Computed values

formula; case; functional; remark; lower bound of log10 of the TiN(100)-to-SiO2 uptake-rate ratio at 150 °C; lower bound of log10 of the TiN(100)-to-SiO2 uptake-rate ratio at 250 °C; lower bound of log10 of the TiN(100)-to-SiO2 uptake-rate ratio at 350 °C; upper bound on log10(r_TiN(100)/r_SiO2) at 150 °C; upper bound on log10(r_TiN(100)/r_SiO2) at 250 °C; upper bound on log10(r_TiN(100)/r_SiO2) at 350 °C
clean TiN(100) versus amorphous SiO2 with a surface OH density of 4.1 per nm²; "initial uptake of RuO4 after the inhibitor trichloro(propyl)silane (100 Pa; a layer with a one-molecule gap in each cell wherever it stays), under 10 Pa of precursor"; transition-state theory on optB88-vdW//r²SCAN+rVV10 (no better than guessing on published processes); "r2SCAN+rVV10 missed its lab check on sticking probabilities; first steps on ideal surfaces, not a film's selectivity; one patch of a glass that a learned potential made; the limits are for a further step that takes 1 s or no time; the slab has a lower form; this approach missed its lab check on selectivity; uptake on TiN(100) may be too high"; 10.1; 9.0; 8.2; 22.2; 21.1; 20.3